DFT results

[DFT-PBEsol] AgCs5O2Te (#123), neutral point defect Te_Ag, pure-element reservoirs, 36-atom supercell: E_f = -0.64 eV
[DFT-HSE06] Mo5Nb3 (#229), neutral point defect Mo_Nb, supercell of 32 atoms, under niobium-rich conditions (remark: doubtful: it includes the strain energy of another functional's geometry): E_f = 0.47 eV
[r2SCAN+rVV10] Ba2ZnO2Cl2 (C2/m), neutral O vacancy, 28-atom cell, from the pure elements: E_f = 4.67 eV
[WC] AgPdS4 (#13), neutral point defect S_Pd, pure-element reservoirs, 24-atom supercell (remark: doubtful: it includes the strain energy of another functional's geometry): E_f = 1.28 eV
[DFT-PBEsol] Ga2PdHf6 (#189), neutral point defect Ar_i, pure-element reservoirs, 27-atom supercell: E_f = 6.29 eV
[DFT-r2SCAN] HfTa5W6 (C2/m), neutral N interstitial, 24-atom cell, from the pure elements: E_f = -2.26 eV
[SevenNet-0 (machine-learned potential)] Ga5Mg2 (#139), neutral point defect V_Mg, supercell of 28 atoms, under magnesium-rich conditions: E_f = 0.59 eV
[DFT-PBEsol] Bi3Ga3Zr10 (#189), neutral point defect V_Zr (next to 2 Bi, 3 Ga and 10 Zr), pure-element reservoirs, 32-atom supercell: E_f = 3.11 eV
[MACE-MPA-0 (machine-learned potential)] Sn2PbBaO6 (#25), neutral point defect V_O (site 4 of 4), pure-element reservoirs, 40-atom supercell: E_f = 3.98 eV
[PBEsol+D3] SnCdKCs (#38), neutral point defect V_Cs, pure-element reservoirs, 32-atom supercell (remark: doubtful: it includes the strain energy of another functional's geometry): E_f = 1.97 eV
[DFT-HSE06] Al3Ga3NAs5 (#6), neutral point defect V_Ga (site 3 of 3), pure-element reservoirs, 24-atom supercell (remark: doubtful: it includes the strain energy of another functional's geometry): E_f = 4.01 eV
[DFT-PBEsol] Pt2Cu3Zn3 (Pmmm), neutral Zn vacancy (site 2 of 3), 32-atom cell, from the pure elements: E_f = 1.18 eV
[DFT-HSE06] Pd3Sn (I4/mmm), neutral Sn-on-Pd antisite (site 2 of 2), 32-atom cell, Pd-rich (remark: doubtful: it includes the strain energy of another functional's geometry): E_f = 3.88 eV
[PET-OMat-S (machine-learned potential)] W3NbTa2 (#65), neutral point defect Nb_W (next to 2 Nb and 6 Ta), pure-element reservoirs, 36-atom supercell: E_f = 0.18 eV
[DFT-HSE06] Ga3NAs2 (#20), neutral point defect V_Ga (next to 1 N), pure-element reservoirs, 24-atom supercell (remark: doubtful: it includes the strain energy of another functional's geometry): E_f = 2.91 eV
[DFT-r2SCAN] CrV2Ti2C5 (#160), neutral point defect Ti_V (site 2 of 2), pure-element reservoirs, 40-atom supercell (remark: doubtful: it includes the strain energy of another functional's geometry): E_f = -0.28 eV